Simulation summary

| Crystal | Symmetry | System | Functional | Result |
|---|---|---|---|---|
| ordered In₀.₅Ga₀.₅N | No. 156 | - | MACE-MPA-0 (machine-learned potential) | cell volume per atom 13.8 Å³/atom |
| orthorhombic BaI2 | Pnma | +1.5% biaxial strain in the (001) plane | GGA-PBE | lowest Γ-point phonon frequency excluding acoustic modes (imaginary reported as negative) 15.77 cm-1 |